TiNbSbO₆ in P1̄ was studied in HSE06, where its computed Eg^dir equals 3.44 eV, its computed E_gap with SO coupling equals 3.44 eV and its computed minimum direct band gap with spin-orbit coupling equals 3.44 eV.

Within r2SCAN+U+rVV10, Cs₂VIBr₅ in I4mm is found to have a nearest-neighbour V–Br distance of 2.48 Å, a nearest-neighbour V–I distance of 2.75 Å and a nearest-neighbour Cs–Br distance of 3.79 Å.

Within r2SCAN, K2BaPa2O7 in I4/mmm is found to have a number of electrons in occupied 3p states per K atom of 6.0, a band center ε_3p − E_VBM of occupied K states of -12.47 eV, a number of electrons in occupied 5p states per Ba atom of 5.9, a band center ε_5p − E_VBM of occupied Ba states of -11.30 eV, a number of electrons in occupied 6d states per Pa atom of 1.7 and a band center ε_6d − E_VBM of occupied Pa states of -2.92 eV.

Within r2SCAN, Nb₁₂Al₃Sn in Pmmm is found to have a density of states at the Fermi level of 1.32 per eV per atom.

Within r2SCAN, Na3MnCr2Se6 in C2/m is found to have an average Bader charge of Na of 0.85 e, an average Bader charge of Mn of 1.22 e, an average Bader charge of Cr of 1.29 e and an average Bader charge of Se of -1.06 e.

Within r2SCAN+rVV10, BiSb4S8 in F-43m is found to have a nearest-neighbour Bi–S distance of 2.62 Å and a nearest-neighbour Sb–S distance of 2.64 Å.

Within r2SCAN+rVV10, K₂NiVS₄ in Fddd is found to have a separation of the two highest valence bands in the VBM spin channel of 0.14 eV.

Within r2SCAN, Zr₃Fe₂Si₃ in Cmcm is found to have a principal EFG component Vzz at the Fe site of 1.23 ×10²¹ V/m² and an iron electric field gradient (EFG) asymmetry parameter of 0.52.